1. Fe₃Pt₂Ni (C2/m): BLYP magnetic moment 1.62 μB/atom
2. MnFe₂PdNi₂ (P4mm), (1 1 0) face, t_film = 5.5 Å: HSE06 density of states within about 0.2 eV of the Fermi level 0.228 states/eV per atom, spin polarisation near the Fermi level -5.24 %, largest spin moment on one atom 4.333 μB
3. LaAlO3 (C2/c), (001) surface, 11.3 Å film: HSE06 electron affinity 1.13 eV
4. Fe₆Co₂N, film with its surfaces parallel to the (101) planes, ca. 8 Å thick, in the ordered crystal's own setting, outermost Co sites occupied by Cu: PBEsol work function 4.77 eV
5. Mg9LaGa3 (P-1): LDA density of states within about 0.4 eV of the Fermi level 0.371 states/eV per atom
6. LaAuGaAl2 (Imm2): PET-OMat-S (machine-learned potential) shear modulus (Hill average) 41.00 GPa, Young's modulus (Hill average) 105.2 GPa, Poisson's ratio (Hill average) 0.282, longitudinal speed of sound in a polycrystal 4.316 km/s, transverse speed of sound in a polycrystal 2.377 km/s, elastic Debye temperature 285.8 K
7. BaMgAg2In2 (C2/m), Rb substituting for Ba, 1 in 4: HSE06 density of states within about 0.4 eV of the Fermi level 0.389 states/eV per atom
8. Ag₃Zn₃In (P6₃/m): MACE-MPA-0 (machine-learned potential) elastic constant C44 21.81 GPa, Poisson's ratio (Hill average) 0.384, longitudinal speed of sound in a polycrystal 3.381 km/s, transverse speed of sound in a polycrystal 1.468 km/s, elastic Debye temperature 191.1 K
9. Ti₄VGe₃ (I4/mcm): SevenNet-0 (machine-learned potential) volume 15.6 Å³/atom
10. Ga₃Al₅N₇P (P3m1), Cd on the Al site (site 1 of 5), 1 of 15 replaced: HSE06 computed gap between filled and empty levels 0.000 eV
11. Ag₉Cu (P4/mmm), (1 0 1) face, t_film = 11.3 Å: HSE03 density of states within about 0.2 eV of the Fermi level 0.247 states/eV per atom
12. rock-salt ZnO (Fm-3m), Se substituting for O, 1 in 27: PBEsol substitution energy 4.04 eV